Computed values

Compound & Space group & Method & Shear elastic modulus [GPa] & Young's modulus [GPa] \\
\hline
Be11CrO12 & P42/mmc & r²SCAN+U & 143 & 351 \\